Calculated properties

alpha-Al2O3, Sb substituting for Al, charge +1, spin 1/2, about C3 symmetry, nucleus: O with 3 Al at 1.89 to 2.03 Å and 1 Sb at 2.11 Å, 2.11 Å from the atom with the most spin, mean of 3 alike; DFT-HSE06 (remark: this charge is never the stable one); principal component of A(¹⁷O) with the smallest absolute value: -21.0 MHz; ¹⁷O A-tensor eigenvalue of intermediate magnitude: -21.1 MHz; principal component of A(¹⁷O) with the largest absolute value: -44.6 MHz; core contribution to the ¹⁷O Fermi contact term: 5.90 MHz
α-quartz SiO2 (space group P3221), C on Si's site next to a vacancy of Si, charge -3, spin 1/2, about C1 symmetry, nucleus: O with 2 Si at 1.60 to 1.62 Å, part of the defect, 3.67 Å from the atom with the most spin; DFT-HSE06 (remark: HSE06, which gave the structure, may spread the hole too far); principal component of A(¹⁷O) with the smallest absolute value: 0.21 MHz; ¹⁷O A-tensor eigenvalue of intermediate magnitude: -0.25 MHz; principal component of A(¹⁷O) with the largest absolute value: 0.27 MHz; core contribution to the ¹⁷O Fermi contact term: -0.02 MHz
monoclinic HfO2, W substituting for Hf, charge -2, spin 1, about C1 symmetry, nucleus: O with 3 Hf at 2.06 to 2.13 Å, 2.8 Å from the atom with the most spin; DFT-HSE06 (remark: this charge is never the stable one); principal component of A(¹⁷O) with the smallest absolute value: -10.9 MHz; ¹⁷O A-tensor eigenvalue of intermediate magnitude: -11.4 MHz; principal component of A(¹⁷O) with the largest absolute value: -14.9 MHz; core contribution to the ¹⁷O Fermi contact term: 0.77 MHz
beta-Ga2O3, complex formed by Al substituting for Ga and an O interstitial, charge +1, spin 1/2, on the Ga site with 6 O at a mean 2.00 Å, about C1 symmetry, nucleus: O with 3 Ga at 1.89 to 2.09 Å and 1 Al at 1.96 Å, 2.54 Å from the atom with the most spin; DFT-HSE06; principal component of A(¹⁷O) with the smallest absolute value: -0.01 MHz; ¹⁷O A-tensor eigenvalue of intermediate magnitude: -0.13 MHz; principal component of A(¹⁷O) with the largest absolute value: -8.23 MHz; core contribution to the ¹⁷O Fermi contact term: 1.93 MHz
zinc oxide (ZnO), Ru substituting for Zn, charge +3, spin 1/2, about Cs symmetry, nucleus: O with 1 Ru at 1.84 Å and 3 Zn at 2.12 to 2.17 Å, 1.84 Å from the atom with the most spin, mean of 2 alike; DFT-HSE06; principal component of A(¹⁷O) with the smallest absolute value: 2.33 MHz; ¹⁷O A-tensor eigenvalue of intermediate magnitude: 6.21 MHz; principal component of A(¹⁷O) with the largest absolute value: -16.5 MHz; core contribution to the ¹⁷O Fermi contact term: 0.97 MHz
indium gallium zinc oxide (InGaZnO4) (space group P2/m, No. 10), complex formed by F substituting for O and N substituting for O, Ga and Zn ordered in rows, charge +1, spin 1/2, on the O site with 2 Ga and 2 Zn at a mean 2.03 Å and the O site with 3 In and 1 Zn at a mean 2.12 Å, about Cs symmetry, nucleus: O with 1 Ga at 1.96 Å and 3 In at 2.19 to 2.24 Å, 2.81 Å from the atom with the most spin, mean of 2 alike; DFT-HSE06; principal component of A(¹⁷O) with the smallest absolute value: -3.07 MHz; ¹⁷O A-tensor eigenvalue of intermediate magnitude: -3.24 MHz; principal component of A(¹⁷O) with the largest absolute value: -16.9 MHz; core contribution to the ¹⁷O Fermi contact term: 3.55 MHz